Simulation summary

Compound & Space group & Theory & Remark & Formation energy [eV per atom] \\
\hline
monoclinic Li$_3$Fr$_2$I$_2$Br$_3$ & C2/m & optB86b-vdW & doubtful: it includes the strain energy of another functional's geometry & -1.8 \\